Calculated properties

At the DFT-PBEsol level, GaRbSbH (P3m1) shows a bulk modulus of 27 GPa.

At the DFT (r2SCAN) level, the (010) surface of Ba2CoN2 (C2/m) (5.6 Å film) (remark: doubtful) shows a surface energy of 0.41 J/m2.

According to DD-RSH-CAM, a W<sub>Mg</sub> center in LiNbO3-type TiMgO<sub>3</sub> (R3c) (1 of 8 replaced) has a theoretical widest gap near the Fermi level of 3.031 eV, a theoretical gap between filled and empty levels of 2.974 eV and a net spin moment of the cell of 2 μB. When undoped TiMgO3 (R-3) is measured, the band gap is 3.7 eV (298 K).

According to hybrid DFT (HSE06), the (100) surface of Al<sub>2</sub>Zn<sub>2</sub>Mg (I4/mmm) (t<sub>film</sub> = 7.7 Å) (remark: doubtful) has a work function of 4.07 eV.

According to r2SCAN-L, a C<sub>i</sub> (q = 0) center in NbHf<sub>6</sub>C<sub>7</sub> (R-3m) (supercell size: 42 atoms) has a density of states within about 0.4 eV of the Fermi level of 0.200 states/eV per atom.

At the PET-OMAD-S (machine-learned potential) level, MoWOsTe4 (P-1) shows a shear modulus (Hill average) of 22.45 GPa, a Young's modulus (Hill average) of 57.91 GPa, a highest zone-centre vibration of the computed cell of 265.6 cm⁻¹, an energy of mixing from Mo2OsTe4 and W2OsTe4 in the P-1 structure of -1.665 meV/atom, a Poisson's ratio (Hill average) of 0.290 and a longitudinal speed of sound in a polycrystal of 2.842 km/s.

According to hybrid DFT (HSE06), Si substituting for Ge in YRu2Ge2 (I4/mmm) (1 in 10) (remark: doubtful: it includes the strain energy of another functional's geometry) has a substitution energy of -0.70 eV.

According to HSE12s, a Hf<sub>Nb</sub> center in NbLaNaKO<sub>5</sub> (P4/nmm) (1 of 4 replaced) has a theoretical widest gap near the Fermi level of 4.787 eV, a theoretical gap between filled and empty levels of 0.000 eV, a net spin moment of the cell of 1 μB and a largest spin moment on one atom of 0.131 μB.

According to hybrid DFT (HSE06), a neutral Sb vacancy (site 2 of 3) in Ga7P4Sb3 (Cm) (42-atom cell) has a theoretical gap between filled and empty levels of 0.000 eV and a largest spin moment on one atom of 0.098 μB.

According to DFT (r2SCAN), the (110) surface of InCuPtHf (F-43m) (t<sub>film</sub> = 4.6 Å) has a mean distance to the nearest neighbour of 2.725 Å, a distance between the film's outermost nuclei of 3.034 Å and a shortest distance between two atoms of 2.628 Å.

According to DFT-PBEsol, a neutral As vacancy (site 4 of 5) in Ga5Al2As5Sb2 (Cm) (42-atom cell, from the pure elements) (remark: doubtful) has a defect formation energy of 2.94 eV.

According to DFT-PBEsol, Fe<sub>3</sub>RuY<sub>2</sub> (P6<sub>3</sub>/mmc) has a density of states within about 0.4 eV of the Fermi level of 1.076 states/eV per atom, a spin polarisation near the Fermi level of -18.18 % and a largest spin moment on one atom of 1.754 μB.

According to DFT (LDA), Ag6BiSbS4Se4 (P1) has a density of states within about 0.4 eV of the Fermi level of 0.367 states/eV per atom.

At the HSE03 level, a sheet of Sn3TeSeS4 (remark: doubtful) shows an electron affinity of 4.96 eV.

At the SG4 level, the (0001) surface of CaMg3Cu3 (P63/m) (8.4 Å film) shows a work function of 3.44 eV.

According to DFT-PBEsol, a thin (010)-oriented layer of AlScO<sub>3</sub> (roughly 8 angstroms thick, using the ordered phase's crystallographic axes) has an electron affinity of 1.82 eV.

According to rVV10, a V<sub>P</sub> (q = 0) center (site 4 of 5) in SbP<sub>5</sub> (Cm) (60-site supercell, μ_Sb at the Sb-rich limit) has a defect formation energy of 1.30 eV.

According to DFT (r2SCAN), an Y<sub>Pt</sub> (q = 0) center (site 1 of 3) in Pt<sub>4</sub>Y<sub>2</sub>GeSi<sub>3</sub> (P-4m2) (supercell size: 30 atoms) has a mean outward shift of the defect site's first shell of neighbours of 0.268 Å and a largest shift of a host atom of 0.272 Å.

According to rVV10, a Sb-on-Sn substitution in Sn2TaHfS8 (C2/m) (on 1 of 4 sublattice sites) has a substitution energy of 0.97 eV.

At the DFT (LDA) level, BaCu2HfSe4 (I222) (remark: doubtful: it includes the strain energy of another functional's geometry) shows an energy of formation of -0.92 eV/atom.

According to hybrid DFT (HSE06), TiZr<sub>2</sub>SiO<sub>8</sub> (Pm) has a theoretical band gap of 4.26 eV.

At the PBEsol+SOC level, InCu<sub>2</sub>Mn (Fm-3m) shows a density of states within about 0.2 eV of the Fermi level of 0.360 states/eV per atom, a largest spin moment on one atom of 3.628 μB and a largest orbital moment on one atom, in size of 0.009 μB.

According to MACE-MPA-0 (machine-learned potential), the (010) surface of ZnIrZr<sub>2</sub> (P2<sub>1</sub>/m) (t<sub>film</sub> = 8.6 Å) has a surface energy of 1.64 J/m2.

According to OFR2, the (110) surface of GaRu<sub>2</sub>V<sub>2</sub> (Cmcm) (t<sub>film</sub> = 11.9 Å) has a density of states within about 0.2 eV of the Fermi level of 0.702 states/eV per atom.